Simulation summary

According to HISS, Hg substituting for Zn (site 2 of 3) in Cd3Zn3S2Se4 [Cm] (1 in 9) has a calculated maximum gap around the Fermi energy of 2.317 eV and a calculated E$_{gap}$ (HOMO-LUMO) of 2.317 eV. According to r2SCAN+rVV10, Lu replacing Ba (Lu$_{Ba}$) in Ba3 Ni1 O4 [#167] (1 of 12 replaced) has a net spin magnetisation per cell of 7 Bohr magnetons and a max. atomic spin moment m$_{s}$ of 1.393 Bohr magnetons. According to HSE06, Pb6 S5(110) surface [#12] (5.9 Å slab) (remark: doubtful: it includes the strain energy of another functional's geometry) has a surface energy σ of 0.2 J m⁻². At the WC level, the neutral O vacancy (V$_{O}$) in La2 O2 Sn3 Y4 [#139] (33-atom cell, chemical potentials of the pure elements) (remark: doubtful: it includes the strain energy of another functional's geometry) shows an E$_{f}$ of 6.7 eV. According to r2SCAN, the (11-20) surface of CoPdNi4 [P3m1] (6.3 Å film) (remark: doubtful: it includes the strain energy of another functional's geometry) has a surface energy σ of 2.1 J m⁻². According to optPBE-vdW, B1 Ru1(110) surface [#109] (7.0 Å slab) has a work function φ of 4.5 eV. At the r2SCAN+SOC level, Ga3 V5(100) surface [#119] (7.3 Å slab) (remark: doubtful: it includes the strain energy of another functional's geometry) shows a surface energy σ of 2.4 J m⁻². According to r2SCAN+SOC, Ga1 La2 Te1(11$\bar{2}$0) surface [#166] (4.3 Å slab) has a work function φ of 2.9 eV. According to PBEsol, the neutral Ta vacancy (V$_{Ta}$) in Mo7 Ta1 [#123] (32-atom supercell, Ta-rich conditions) has an E$_{f}$ of 3.9 eV. At the r2SCAN level, Hf1 N2 Zn1(11$\bar{2}$0) surface [#166] (13.2 Å slab) shows a mean nearest-neighbor separation of 1.881 Å, a distance between the top and bottom atomic planes of the slab of 11.81 Å and a smallest interatomic separation of 1.806 Å. At the r2SCAN+rVV10 level, Au substituting for Cu in CuO [P42/mmc] (1 in 16) shows a DOS within ~0.4 eV of E$_{F}$ of 0.555 states/eV per atom. According to r2SCAN, the (100) surface of CaIn2Ga2 [I4/mmm] (4.6 Å film) has a work function φ of 4.1 eV. According to r2SCAN, a neutral Ca-on-Ir antisite in Ca2TiIr3 [P63/mmc] (36-atom cell, from the pure elements) has an E$_{f}$ of 2.8 eV. At the HSE06 level, Br5 Ni1 Rb2 [#107] shows a calculated E$_{gap}$ (HOMO-LUMO) of 1.045 eV and a max. atomic spin moment m$_{s}$ of 1.147 Bohr magnetons. According to r2SCAN, Al1 Au1 S2 [#15] has a CBM effective mass of 0.28 m_e. At the HSEsol level, AuCu3-type UIr$_{3}$(111) surface (11.6 Å slab) shows a work function φ of 4.3 eV. At the OFR2 level, a neutral Ti antisite on the Nb site (Ti$_{Nb}$) in Mo6 Nb1 Ti1 [#38] (calculated in a cell of 32 atoms) shows a DOS within ~0.4 eV of E$_{F}$ of 0.700 states/eV per atom. According to r2SCAN+SOC, Ge4 Hf1 Mo11 [#9] (distant dopant pair) (remark: doubtful: it includes the strain energy of another functional's geometry) has a pair interaction energy (negative = attractive) of 0.064 eV. At the PBEsol level, Zr substituting for La (next to 12 La) in La5Au [P4/mmm] (1 in 20) shows a ΔE$_{sub}$ of 0.6 eV. According to r2SCAN, Co replacing Ni (Co$_{Ni}$) in elpasolite Rb$_{2}$NaNiF$_{6}$ (1 of 4 replaced) has a cell parameter a of 8.383 Å, a mean distance between the dopant and its 6 nearest neighbours of 1.896 Å and a relative change in volume per atom of 0.519 %. At the LDA level, a sheet of S1 Se3 Sn1 Zr1 [#6] (thickness of 2 layers) (remark: doubtful) shows a VBM depth below vacuum of 6.2 eV. According to HSE06, Bi4 In5 Sn2 [#10] has a DOS within ~0.4 eV of E$_{F}$ of 0.448 states/eV per atom. According to r2SCAN, Fe replacing Cu (Fe$_{Cu}$) (next to 2 Cu) in Cu3 La3 Ni1 [#2] (1 of 12 replaced) has a cell parameter a of 3.986 Å, a unit-cell edge length b of 5.725 Å, a lattice parameter c of 15.00 Å and a relative change in volume per atom of -0.155 %. According to RPA@r2SCAN, Ir1 Pt1 Ru4 W2 [#38] has a formation energy from the elements of -0.3 eV per atom.